amorphous In-Ga mixed oxide with a molar In-to-Ga ratio of 2:1, O atom (neighbours Ga at 1.91 Å (which has 5 O), In at 2.06 Å (6 O), In at 2.14 Å (6 O)), defect-free, quenched sample 7, 1 eV broadening, energy scale calibrated to ZnO's measured peak / LAK with a full core hole on r2SCAN geometries (remark: not checked against measurements; a learned potential made the glass) / peak absorption cross section at the oxygen K edge (1st peak out of 3): 1.06 Mb / O K-edge XAS intensity at the top of peak 2 of 3 (as a cross section): 0.65 Mb / oxygen K-edge X-ray absorption cross section at peak 3 of 3: 0.66 Mb
amorphous Ga-Zn oxide (Ga:Zn = 2:1), O atom (bonded to 2 Ga and 1 Zn; 3.01 Å from the defect) at an O vacancy (charge +2; the missing O was bonded to 2 Ga and 1 Zn; nearest metals Zn at 1.9 Å, Ga at 1.9 Å, Ga at 3.0 Å, Zn at 3.3 Å and Ga at 3.5 Å) / LAK on r2SCAN geometries (remark: such values missed their lab check; a learned potential made the glass) / ¹⁷O quadrupole coupling constant (C_Q): 3.17 MHz
glassy Y2Si2O7, reaction Si-O + HF → Si-F + H-O of one molecule with one Si-O bond, at one 1.67 Å bond picked as typical, with the attacked Si bonded to 4 O, and the leaving O to 2 Si at an angle of 123° to the bond / PBE0-D3(BJ) on r2SCAN+rVV10 geometries (remark: barely checked against measurements; a learned potential made the glass; other bonds change too; probably about 0.2 eV too low, to judge by coupled cluster on molecules; the search is unsure in glasses with a metal; the highest of 2 saddles; the H passes by way of another atom; a higher saddle may lie on the way) / ΔE‡ (relative to the separated gas molecule and glass): 1.57 eV / activation energy relative to the molecule's lowest-energy state next to the bond: 2.47 eV
fluorine-passivated Si(100)-2×1 surface with a single F on every dimer atom, O atom (bonded to C and Al, and to Si of the surface) of intact adsorbed AlMe2(OiPr), coverage 0.85 per nm² / r2SCAN on r2SCAN+rVV10 geometries (remark: at best metastable, as a reacted form is lower) / O Bader charge (ground state): -1.43 e / Bader charge on core-ionised O, counting the hole's positive charge: -0.87 e / extra electrons in the adsorbate's Bader volumes with the core hole relative to the ground state (overestimate of charge transfer): 0.17
Ru at the metal/ceramic-type coincidence boundary joining Rh(111) to the Si-terminated (111) face of 3C-SiC, substituting on the most compressed Rh site, one solute atom per 0.75 nm², matched at 4:3 surface cells, rotated by 30°, SiC strained by 0.7% and 0.7% / r²SCAN (remark: not checked against measurements; an idealized interface, with no sites tried inside the SiC) / segregation energy relative to a substitutional site in bulk Rh (negative = favorable segregation): 0.02 eV
non-crystalline SiO2 carrying 4.1 OH per nm² of surface, V atom (in C3H7O2V; bonded to 2 O, and to 2 O of the surface) of the adsorbed product of the step O-H* + O-VO(OiPr)2* → (O)2VO(OiPr)* + iPrOH (earlier: VO(OiPr)3 binds at O-H and loses OiPr as iPrOH), coverage 0.69 per nm² / r2SCAN ΔSCF on r2SCAN+rVV10 geometries (remark: not checked against measurements; one small patch, and a learned potential made the glass; the surface is metastable, as it has a lower form; the product may have lower forms; less sure for a transition metal in a compound) / initial-state part of the V 2p3/2 shift (relative to V bonded to 4 O in gaseous VO(OiPr)3): 1.69 eV
hexagonal dipalladium silicide (Pd2Si) (space group P-62m), C trapped at a vacancy of Si, the lowest of the inequivalent Si sites, C next to 6 Pd, including the vacancy's formation, C taken from CH4 with release of H2, removed Si referred to the pure element / RPBE on rescaled r2SCAN geometries (remark: not checked against measurements) / heat of solution without zero-point correction: 5.58 eV / energy of dissolution (r2SCAN ZPVE included): 4.99 eV
cubic cadmium(II) selenide (CdSe) (space group F-43m), in tension along [100], other stresses relaxed / r²SCAN / volume strain εV in tension at ε = 15%: 2.2 % / volume strain εV in tension at ε = 17.5%: 2.7 % / volume strain εV in tension at ε = 20%: 3.2 % / volume strain εV in tension at ε = 22.5%: 3.8 % / volume strain εV in tension at ε = 25%: 4.5 %